DFT results

HfRb₂S₂Te in Cmcm
functional: r2SCAN+rVV10
energy of formation: -1.6 eV/atom